1. Σ13 (431)[-111] symmetric tilt grain boundary in bcc Mo, uniaxial tensile strain along the GB normal, no Poisson contraction, 0 K, 40-site bicrystal, narrowest width 2.7 Å, GB separation 13 Å, cutoff energy 450 eV: r2SCAN (remark: not checked against measurements; usually a few % past an instability) theoretical tensile strength (peak normal stress) 29.6 GPa
2. BaF2 (space group Fm-3m), fluorite-type structure, in tension along [100], other stresses relaxed: r2SCAN (remark: this method missed its lab check; in r2SCAN an instability sets in before the peak) ideal tensile strength (first maximum of the true stress) 29.7 GPa, theoretical strength as a fraction of the modulus of elasticity E 0.455
3. gallium monoarsenide (space group F-43m, No. 216), ordered substitutional alloy with Te occupying 1/8 of the As sites, Ga8As7Te (F-43m), uncharged cell, stretched in the [111] direction with all other strains free to relax: HSE06 on r2SCAN geometries (remark: not checked against measurements; earlier instabilities weren't tested) tensile σ_ideal (estimated at r2SCAN ε_peak) 10.2 GPa
4. platinum dialuminide (space group Fm-3m, No. 225), C1 (fluorite) structure, hydrostatic pressure held at 4 GPa, pulled along [111] with the remaining stresses relaxed to that hydrostatic state, stress and strain zeroed after pressurization: RPBE (remark: not checked against measurements; in r2SCAN an instability sets in before the peak) ideal tensile strength (first maximum of the true stress) 18.5 GPa, engineering strain corresponding to the ideal tensile strength 32.5 %
5. copper monoiodide (space group F-43m, No. 216), stretched along [110], otherwise unconstrained: HSE06 on r2SCAN geometries (remark: the same calculation in r2SCAN missed its lab check; in r2SCAN an instability sets in before the peak) tensile σ_ideal (estimated at r2SCAN ε_peak) 4.57 GPa
6. zirconium(III) nitride (space group Fm-3m, No. 225), stretched along [221], otherwise unconstrained: PBEsol (remark: the same calculation in r2SCAN missed its lab check) ideal tensile strength (first maximum of the true stress) 52.8 GPa
7. InAs (space group F-43m), in tension along [221], other stresses relaxed: r2SCAN (remark: this method missed its lab check) ideal tensile strength (first maximum of the true stress) 10.1 GPa, theoretical strength as a fraction of the modulus of elasticity E 0.117
8. niobium trialuminide (space group I4/mmm, No. 139), D022 lattice held at a constant hydrostatic tension of 2 GPa and strained in tension along [100], other stresses relaxed, stress and strain counted from the hydrostatically loaded state: PBEsol (remark: not checked against measurements; in r2SCAN an instability sets in before the peak) ideal tensile strength (first maximum of the true stress) 20.9 GPa, engineering strain corresponding to the ideal tensile strength 14.5 %